AgBiO$_{2}$ (#166)
functional: SevenNet-l3i5 (machine-learned potential)
cell volume per atom: 19.0 Å³/atom

Pb$_{5}$Ge$_{2}$Si$_{5}$ (#156), at p = 2 GPa
functional: MACE-MPA-0 (machine-learned potential)
cell volume per atom: 26.7 Å³/atom